Calculations on La2NiPtZn (Cm) with PBEsol yield a density of states within about 0.4 eV of the Fermi level of 0.759 states/eV per atom, a highest zone-centre vibration of the computed cell of 183.4 cm⁻¹ and an energy of mixing from La2Ni2Zn and La2Pt2Zn in the Immm structure of -5.915 meV/atom.
Calculations on Sr3Ca3Pt3AgAu2 (C2) with LDA yield a density of states within about 0.4 eV of the Fermi level of 0.397 states/eV per atom.
With PBEsol, we obtain for SrGaSi (P-6m2) a density of states within about 0.4 eV of the Fermi level of 0.363 states/eV per atom.
With LAK, we obtain for AgPSe (Pnma) a density of states within about 0.4 eV of the Fermi level of 0.095 states/eV per atom.
With HSEsol, we obtain for ScPt2Pd (P4/mmm) a density of states within about 0.4 eV of the Fermi level of 0.549 states/eV per atom.
Calculations on GePb2 (P3m1) with PBEsol+SOC yield a density of states within about 0.4 eV of the Fermi level of 0.266 states/eV per atom.
With r2SCAN, we obtain for Hf2TiRh3Ni2B (Amm2) a density of states within about 0.4 eV of the Fermi level of 0.425 states/eV per atom, a highest zone-centre vibration of the computed cell of 500.0 cm⁻¹ and an energy of mixing from Hf3Rh3Ni2B and Ti3Rh3Ni2B in the P-62m structure of 12.76 meV/atom.
Calculations on Ca2Pd4SiGeAs2 (Amm2) with OFR2 yield a density of states within about 0.4 eV of the Fermi level of 0.462 states/eV per atom and an energy of mixing from CaPd2SiAs and CaPd2GeAs in the I4mm structure of -0.483 meV/atom.
With r2SCAN, we obtain for SiGeC2 (Ama2) a density of states within about 0.4 eV of the Fermi level of 0.270 states/eV per atom and a highest zone-centre vibration of the computed cell of 1225 cm⁻¹.
With r2SCAN, we obtain for MgCd3Rh4Ge2 (Cm) a density of states within about 0.4 eV of the Fermi level of 0.405 states/eV per atom, a highest zone-centre vibration of the computed cell of 322.9 cm⁻¹ and an energy of mixing from Mg2Rh2Ge and Cd2Rh2Ge in the Immm structure of -0.144 meV/atom.
With PBEsol, we obtain for Y2Co2SiGe (Imma) a density of states within about 0.4 eV of the Fermi level of 0.889 states/eV per atom, a shear modulus (Hill average) of 59.14 GPa, a Young's modulus (Hill average) of 149.1 GPa, a highest zone-centre vibration of the computed cell of 358.4 cm⁻¹, an energy of mixing from YCoSi and YCoGe in the P4/nmm structure of 1.106 meV/atom and a Poisson's ratio (Hill average) of 0.260.
Calculations on ZrMoSn2S8 (C2/m) with HSE06 yield a density of states within about 0.4 eV of the Fermi level of 0.223 states/eV per atom.
With PBEsol, we obtain for Sc3In2Ga (P4/mmm) a density of states within about 0.4 eV of the Fermi level of 0.830 states/eV per atom.
With HISS, we obtain for Y3Co2Ni (P4/mmm) a density of states within about 0.4 eV of the Fermi level of 0.419 states/eV per atom, a spin polarisation near the Fermi level of 22.29 % and a largest spin moment on one atom of 1.585 μB.
Calculations on InSb-IV (Cmcm) (+2.4% uniaxial deformation along [100], cell otherwise fixed) with LDA yield a density of states within about 0.4 eV of the Fermi level of 0.400 states/eV per atom.
Calculations on BaRuIrGe2 (F222) with PBEsol yield a density of states within about 0.4 eV of the Fermi level of 0.395 states/eV per atom.
Calculations on SiS2F5 (C2/m) with rVV10 yield a density of states within about 0.4 eV of the Fermi level of 0.157 states/eV per atom and a highest zone-centre vibration of the computed cell of 724.7 cm⁻¹.
Calculations on MoRh6Ga (P4/mmm) with PBEsol yield a density of states within about 0.4 eV of the Fermi level of 0.734 states/eV per atom, a shear modulus (Hill average) of 141.4 GPa, a Young's modulus (Hill average) of 361.9 GPa, an elastic constant C11 of 492.9 GPa, an elastic constant C12 of 115.8 GPa and an elastic constant C13 of 205.1 GPa.
With rev-vdW-DF2, we obtain for Mo3TeS8 (R-3m) a density of states within about 0.4 eV of the Fermi level of 0.683 states/eV per atom, a spin polarisation near the Fermi level of 7.49 % and a largest spin moment on one atom of 0.499 μB.
Calculations on FrPtO2 (Cmcm) with PBEsol yield a density of states within about 0.4 eV of the Fermi level of 0.548 states/eV per atom.
Calculations on D022 TiAl3 (I4/mmm) with rSCAN yield a density of states within about 0.4 eV of the Fermi level of 0.430 states/eV per atom.
With mTASK, we obtain for Au5InF8 (I-4) (same cell size and shape as Ag5InF8) a density of states within about 0.4 eV of the Fermi level of 0.377 states/eV per atom.
Calculations on Nb2VC3 (P4/mmm) with r2SCAN+SOC yield a density of states within about 0.4 eV of the Fermi level of 0.465 states/eV per atom.
With r2SCAN+D3(BJ)-ATM, we obtain for Ta5Bi (Cmmm) a density of states within about 0.4 eV of the Fermi level of 0.652 states/eV per atom.
With HSE06, we obtain for Co2Pt (P-3m1) (remark: doubtful: the run may have ended in a false, metastable or unconverged electronic or spin state) a density of states within about 0.4 eV of the Fermi level of 0.563 states/eV per atom, a spin polarisation near the Fermi level of -51.74 % and a largest spin moment on one atom of 2.089 μB.
Calculations on Hf2TiPt9 (P-3m1) with PBEsol yield a density of states within about 0.4 eV of the Fermi level of 0.454 states/eV per atom, a shear modulus (Hill average) of 123.4 GPa, a Young's modulus (Hill average) of 319.7 GPa, a highest zone-centre vibration of the computed cell of 206.8 cm⁻¹, an energy of mixing from TiPt3 and HfPt3 in the Pm-3m structure of 7.128 meV/atom and a Poisson's ratio (Hill average) of 0.296.
With HSEsol, we obtain for Ti3Ni2PdGe3 (Amm2) a density of states within about 0.4 eV of the Fermi level of 0.362 states/eV per atom and an energy of mixing from TiPdGe and TiNiGe in the P-62m structure of 2.973 meV/atom.
With r2SCAN, we obtain for Zr2Ta2SiGe (Imma) (+2% (001) biaxial strain, out-of-plane dimension fixed) a density of states within about 0.4 eV of the Fermi level of 0.429 states/eV per atom, an energy relative to the unstrained cell of 17.76 meV/atom and a mean in-plane stress, positive in tension of 7.338 GPa.
With HISS, we obtain for RhCu2Sn (C2/m) a density of states within about 0.4 eV of the Fermi level of 0.375 states/eV per atom.
With MS1, we obtain for CaMgAu2Ga (F222) a density of states within about 0.4 eV of the Fermi level of 0.430 states/eV per atom.
With PBEsol, we obtain for Sn2PbSi (C2/m) a density of states within about 0.4 eV of the Fermi level of 0.231 states/eV per atom and a highest zone-centre vibration of the computed cell of 323.4 cm⁻¹.
With PBEsol, we obtain for Al3N2As (P63mc) (same cell size and shape as Ga3N2As) a density of states within about 0.4 eV of the Fermi level of 0.158 states/eV per atom.